## Cu4In4TeSe3S4 in P1
PBEsol+U results
remark: doubtful: it includes the strain energy of another functional's geometry
mixing enthalpy with respect to P1 CuInSeS and P1 CuInTeS: 8.774 meV/atom